DFT results

We ran r²SCAN on Al4SiC2 in Pm and found that its volume is 13 Å³ per atom. When Sc2MoN4 in P63/mmc is calculated with r²SCAN, the volume is 11 Å³ per atom. When Bi2SiTe5 in P-1 is calculated with r2SCAN+rVV10, the volume is 34 Å³ per atom. We ran r²SCAN on Cu2RuO6 in P2/m and found that its volume is 12 Å³ per atom. When GaAlTe2 in Cmc2_1 is calculated with r2SCANh, the volume is 33 Å³ per atom. We ran r2SCAN+rVV10 on SiTeSe in C2/m and found that its volume is 32 Å³ per atom. We ran r²SCAN on TlAgF4 in P2_1/c and found that its volume is 15 Å³ per atom. We ran r2SCAN+rVV10 on BiTa2S7 in P2_1/m and found that its volume is 22 Å³ per atom.